tetragonal AgCuHgGeS4 (I-4), (101) surface; r²SCAN; surface energy 0.38 J m⁻²